Simulation summary

| compound | symmetry | case | functional | remark | conduction band minimum below the vacuum level [eV] |
|---|---|---|---|---|---|
| Pt2S3Se | - | Te substituting for S (site 1 of 3) in a sheet, 16.7% Te | DFT (r2SCAN) | doubtful | 4.23 |
| As2O3 | - | sheet | HLE17 | - | 3.12 |
| orthorhombic AgInS<sub>2</sub> | - | (100) surface plane, 10.5 Å thick film | DFT (r2SCAN) | - | 4.71 |
| KAuC<sub>2</sub> | P4/mmm, No. 123 | (110) surface plane, 9.0 Å thick film | HSE12 | - | 2.55 |
| Ag<sub>2</sub>S<sub>3</sub> | Fdd2, No. 43 | (100) surface plane, 9.0 Å thick film | hybrid DFT (HSE06) | - | 4.49 |
| Ruddlesden–Popper K<sub>2</sub>NiF<sub>4</sub> | - | (001) surface plane, 19.4 Å thick film | hybrid DFT (HSE06) | not the ground state; doubtful | 0.58 |
| Mg2Cd2S3Te | P3m1 | (11-20) surface, 6.3 Å film | vdW-DF2 | - | 4.12 |
| MgSbSe<sub>2</sub>Br | - | thin (110)-oriented layer, approximately 11 Å thick, indexed in the unit cell of the ordered structure | hybrid DFT (HSE06) | - | 3.93 |
| Sc<sub>2</sub>BiSbTe<sub>6</sub> | Pm, No. 6 | 2D sheet, 1-layer-thick film | HSEsol | doubtful | 3.42 |
| Cs<sub>4</sub>TlCl<sub>5</sub> | I4, No. 79 | (110) surface plane, 15.1 Å thick film | DFT (PBEsol) | - | 0.84 |
| Pb3CdSeTe3 | Amm2 | (010) surface, 17.6 Å film | DFT (r2SCAN) | - | 3.80 |
| Ca<sub>2</sub>SF<sub>2</sub> | P-3m1, No. 164 | (11-20) surface plane, 9.7 Å thick film | DFT (r2SCAN) | - | 1.22 |
| YFBr<sub>2</sub> | - | Br-site Te in a sheet, on 1 of 18 sublattice sites | DFT (PBEsol) | - | 5.67 |
| CsY<sub>2</sub>TlSe<sub>4</sub> | P-6m2, No. 187 | (11-20) surface plane, 4.1 Å thick film | optPBE-vdW | - | 2.92 |
| SrBiSe<sub>2</sub>F | P4/nmm, No. 129 | 2D sheet, N = 2 layers | r2SCAN+D3(BJ) | - | 4.72 |
| Al<sub>2</sub>TeSe<sub>4</sub> | I4/m, No. 87 | (101) surface plane, 9.7 Å thick film | DFT (LDA) | - | 4.39 |